Computed values

r2SCAN gives Ba2TiGe2O8 (P4bm) a density of 4.80 g/cm³, an energy above competing phases of 9 meV/atom and a cohesive energy of 5.71 eV/atom. When it is measured, the density is 4.89 g/cm³ (fresnoite type, powder, X-ray).
r2SCAN gives rhombohedral Tl3GdO4 (R-3m, no. 166) a formation energy of -1.59 eV per atom.
r2SCAN+rVV10 gives monoclinic Sr2ZrCl8 (C2/c, no. 15) a volume of 29.1 Å³ per atom.
r2SCAN predicts that tetragonal KCoO2 (P4/nmm, no. 129) has a density of 3.81 g/cm³ and a cohesive energy of 4.28 eV/atom. In the lab, it shows a density of 3.65 g/cm³ (tetragonal, powder, directly measured, not X-ray density).
r2SCAN+rVV10 predicts that cubic CaGa2O4 (Fd-3m, no. 227) has a density of 4.97 g/cm³ and a cohesive energy of 5.23 eV/atom.
r2SCAN+U predicts that Pb2Fe4Cr2O11 (R3) has a formation energy of -1.73 eV per atom.
r2SCAN predicts that triclinic AuSnF8 (P-1, no. 2) (NM calculation) has a volume of 14.2 Å³ per atom.
r2SCAN+U gives monoclinic Cs2NiFeO4 (C2, no. 5) a largest atomic moment of 3.62 μB, a magnetisation of 0.00 T and a lead of parallel spins over the best other order of -351 meV per magnetic atom.
PBE predicts that monoclinic Be4ReN5 (Cc, no. 9) (compare: mixture) has a band gap in PBE of 1.36 eV.
PBE predicts that tetragonal Rb2LiNdH5 (P4/nmm, no. 129) (remark: 4f moments left out) has a magnetic moment of 0.00 μB per atom.
r2SCAN predicts that elpasolite Rb2NaYF6 (Fm-3m) has a calculated band gap of 7.60 eV.
HSE06 predicts that hexagonal KLiBeF4 (P63, no. 173) has a calculated band gap of 9.21 eV.
HSE06 gives akimotoite (MgSiO3) (R-3, no. 148) a calculated least direct gap of 8.30 eV, a density of 3.82 g/cm³ and an energy above competing phases of 108 meV/atom. Experimentally, MgSiO3 (R-3) has a density of 3.81 g/cm³ (ilmenite, from X-ray cell). Experimentally, MgSiO3 (enstatite, Pbca) has a band gap of 8.8 eV (300 K, normal-incidence specular reflectance).
PBEsol, Reuss's bound at 300 K gives orthorhombic Pd3Ag2HgTe2 (Pmma, no. 51) a Reuss bulk modulus at 300 K by PBEsol of 112 GPa.
r2SCAN gives cubic LaRu4Bi12 (Im-3, no. 204) a formation energy of -0.10 eV per atom.
PBE gives tetragonal Cs2AlF5 (P4/mmm, no. 123) a formation energy of -3.22 eV per atom.
r2SCAN+U gives triclinic CuTiF6 (P-1, no. 2) a density of 3.70 g/cm³ and an energy above competing phases of -25 meV/atom.
r2SCAN gives orthorhombic La3Ni2Pd2Zn4 (Immm, no. 71) a magnetic moment of 0.00 μB per atom.
r2SCAN predicts that K2CuAuCl6 (P21/c) has a hole mass in the lightest direction of 0.31 mₑ, a hole mass in the heaviest direction of 6.53 mₑ, a density-of-states mass of the holes of 3.31 mₑ, a holes' distance to the next band at their edge of 0.29 eV, a holes' least distance to the next band, among the states near their edge of 0.00 eV and a distance from the holes' edge to the other spin's of 0.00 eV.
r2SCAN+rVV10 predicts that Li2Pt(OH)6 (P-3) has a density of 4.74 g/cm³, an energy above competing phases of -4 meV/atom and a cohesive energy of 3.97 eV/atom.
r2SCAN predicts that cubic Na6VO5Br (F-43m, no. 216) has a calculated band gap of 3.03 eV.
r2SCAN+rVV10 predicts that monoclinic BaNi2Sb2 (C2/m, no. 12) has a formation energy of -0.61 eV per atom.
r2SCAN gives trigonal BaIr2Sb2 (P3221, no. 154) a density of 9.79 g/cm³, an energy above competing phases of 103 meV/atom, a cohesive energy of 4.80 eV/atom and a states at Fermi level of 0.092 per eV per atom.
HSE06 gives orthorhombic SbAsS3 (Pnn2, no. 34) a calculated band gap of 2.23 eV. In experiments on SbAsS3 (amorphous), the optical gap is 1.87 eV (film, 298 K, indirect allowed Tauc fit, after 532 nm laser illumination, optical transmission).
G0W0 with the Bethe-Salpeter equation (from r2SCAN) predicts that monoclinic K2Ta3Cl9 (C2/m, no. 12) has a calculated optical gap by G0W0 and the Bethe-Salpeter equation of 1.53 eV, an energy of the lowest direct exciton by G0W0 and the Bethe-Salpeter equation of 1.59 eV and a calculated binding energy of the exciton that the optical gap counts of 1.26 eV.
r2SCAN predicts that monoclinic LiAuGeO4 (C2/c, no. 15) has a density of 6.60 g/cm³, an energy above competing phases of 45 meV/atom and a cohesive energy of 4.21 eV/atom.
HSE06 gives tetragonal Fr3SnBr5 (P4/mmm, no. 123) a calculated band gap of 1.36 eV.
r2SCAN+U gives VO2(M1) (P21/c, no. 14) a largest atomic moment of 0.82 μB, a magnetisation of 0.39 T and a lead of parallel spins over the best other order of 17 meV per magnetic atom.
r2SCAN+rVV10 gives triclinic SeS3I (P-1, no. 2) a formation energy of 0.03 eV per atom.
PBE predicts that tetragonal DyNi4B4 (P42/n, no. 86) has a volume of 10.6 Å³ per atom.
r2SCAN predicts that CsCl-type CsBr (Pm-3m, no. 221) has a density of 4.37 g/cm³, an energy above competing phases of -297 meV/atom and a cohesive energy of 3.03 eV/atom. Experimentally, it has a density of 4.456 g/cm³ (CsCl structure) and a cohesive energy of 591 kJ/mol (heats of formation).
r2SCAN gives orthorhombic K2O (Pnma, no. 62) a bulk modulus of 29 GPa.